Simulation summary

Calculations on Al3AsSb2 in Imm2, #44 (ε_biax = +2.4% in the (001) plane) with PET-OMat-S (machine-learned potential) yield a wavenumber of the lowest-lying optical phonon at the Brillouin zone centre (negative if imaginary) of 67.72 cm^-1.

With PET-OMAD-S+D3(BJ) (machine-learned potential), we obtain for InGa3Se2S2 in P3m1, #156 a wavenumber of the lowest-lying optical phonon at the Brillouin zone centre (negative if imaginary) of 23.18 cm^-1.

Calculations on cubic zirconium oxide with SevenNet-l3i5 (machine-learned potential) yield a wavenumber of the lowest-lying optical phonon at the Brillouin zone centre (negative if imaginary) of 212.3 cm^-1.

With SevenNet-0 (machine-learned potential), we obtain for MnVP2Br2 in Pm, #6 a wavenumber of the lowest-lying optical phonon at the Brillouin zone centre (negative if imaginary) of 56.72 cm^-1.

With revPBE+D3(BJ), we obtain for silicon disulfide in P2_1/c, #14 (ε_biax = +0.5% in the (100) plane) a wavenumber of the lowest-lying optical phonon at the Brillouin zone centre (negative if imaginary) of 92.49 cm^-1.

With DFT-PBEsol, we obtain for VMoCSi in P3m1, #156 a wavenumber of the lowest-lying optical phonon at the Brillouin zone centre (negative if imaginary) of 209.7 cm^-1.

Calculations on SnSi5 in P3m1, #156 with DFT-PBEsol yield a wavenumber of the lowest-lying optical phonon at the Brillouin zone centre (negative if imaginary) of 65.57 cm^-1.

With PET-OMAD-S (machine-learned potential), we obtain for Cd6Hg2S3Se5 in R3m, #160 a wavenumber of the lowest-lying optical phonon at the Brillouin zone centre (negative if imaginary) of -79.52 cm^-1.

Calculations on Au4InBi in R3, #146 (uniaxially strained by -1.5% along [0001]) with DFT (LDA) yield a wavenumber of the lowest-lying optical phonon at the Brillouin zone centre (negative if imaginary) of -28.65 cm^-1.

With PET-OMAD-S (machine-learned potential), we obtain for ordered Ta0.8Nb0.2C in I4/mmm, #139 a wavenumber of the lowest-lying optical phonon at the Brillouin zone centre (negative if imaginary) of 76.81 cm^-1.

Calculations on corundum-type indium sesquioxide (shear strain of +3% between the [1-100] and [0001] directions) with DFT-PBEsol yield a wavenumber of the lowest-lying optical phonon at the Brillouin zone centre (negative if imaginary) of 120.8 cm^-1.

With MACE-MPA-0 (machine-learned potential), we obtain for TiC3O8 in C2/m, #12 a wavenumber of the lowest-lying optical phonon at the Brillouin zone centre (negative if imaginary) of -714.9 cm^-1.

Calculations on ordered Ta0.5Nb0.5N in P-6m2, #187 with PET-OMat-S (machine-learned potential) yield a wavenumber of the lowest-lying optical phonon at the Brillouin zone centre (negative if imaginary) of 86.87 cm^-1.

Calculations on TeSe3 in P4/mmm (+1.6% uniaxial strain along [001]) with DFT (LDA) yield a wavenumber of the lowest-lying optical phonon at the Brillouin zone centre (negative if imaginary) of 62.20 cm^-1.

Calculations on ordered CdS0.75Te0.25 in P3m1, #156 (ε_biax = -3.6% in the (0001) plane) with DFT-PBEsol yield a wavenumber of the lowest-lying optical phonon at the Brillouin zone centre (negative if imaginary) of 20.91 cm^-1.

Calculations on hexagonal graphite (carbon) (ε_biax = -1.6% in the (0001) plane) with DFT (LDA) yield a wavenumber of the lowest-lying optical phonon at the Brillouin zone centre (negative if imaginary) of 46.83 cm^-1.

Calculations on TiPd3Al2 in P-3m1, #164 with PET-OMat-S (machine-learned potential) yield a wavenumber of the lowest-lying optical phonon at the Brillouin zone centre (negative if imaginary) of 68.31 cm^-1.

Calculations on CsTlF2 in P4/mmm (on the lattice of CsKF2) with DFT-PBEsol yield a wavenumber of the lowest-lying optical phonon at the Brillouin zone centre (negative if imaginary) of -136.8 cm^-1, a mean electronic dielectric constant ε∞ of 3.307, a n∞ (orientational average) of 1.818 and an optical birefringence (extraordinary minus ordinary) of -0.005.

Calculations on InGaAsBi in R3m, #160 with DFT (LDA) yield a wavenumber of the lowest-lying optical phonon at the Brillouin zone centre (negative if imaginary) of 35.68 cm^-1.

Calculations on SnSi2Ge3 in Imm2, #44 (ε_biax = -1.2% in the (001) plane) with MACE-MPA-0 (machine-learned potential) yield a wavenumber of the lowest-lying optical phonon at the Brillouin zone centre (negative if imaginary) of 74.85 cm^-1.

Calculations on PbZnSSe in R3m, #160 with SevenNet-l3i5 (machine-learned potential) (remark: doubtful: it relaxed to a cell whose proportions differ from the given one's by over 8%) yield a wavenumber of the lowest-lying optical phonon at the Brillouin zone centre (negative if imaginary) of 18.59 cm^-1.

With DFT-PBE, we obtain for otavite (cadmium carbonate) in R-3c, #167 a wavenumber of the lowest-lying optical phonon at the Brillouin zone centre (negative if imaginary) of 94.87 cm^-1.

With PET-OMat-S (machine-learned potential), we obtain for In6GaSbAs6 in R3m, #160 a wavenumber of the lowest-lying optical phonon at the Brillouin zone centre (negative if imaginary) of 24.16 cm^-1.

Calculations on Ge3SeTe2 in C2/m, #12 with PET-OMat-S (machine-learned potential) yield a wavenumber of the lowest-lying optical phonon at the Brillouin zone centre (negative if imaginary) of -99.41 cm^-1.